DFT results

With PBEsol, we obtain for a neutral Cu-on-Tl antisite in CuTl₂PbN₆O₁₂ in Fmmm, No. 69 (44-atom simulation cell) a mean radial shift ⟨Δr⟩ of the defect's first neighbours (negative if inward) of 0.046 Å and a displacement d_max of the most displaced host atom of 0.538 Å.